compound	system	theory	remark	Bader charge on In at the site of attack [e]	Bader charge q(O) of the leaving atom [e]	net Bader charge on the reacting molecule's S [e]	Bader charge on the transferred H atom [e]
amorphous InGaZnO4	reaction In-O + H2S → In-SH + H-O of one molecule with one In-O bond, at one 2.12 Å bond picked as typical, with the attacked In bonded to 5 O, and the leaving O to 4 In at angles of 90°, 99° and 117° to the bond, in the product	r2SCAN+rVV10	a learned potential made the glass; other bonds change too; the attacked bond doesn't fully break	1.90	-1.29	-0.39	0.61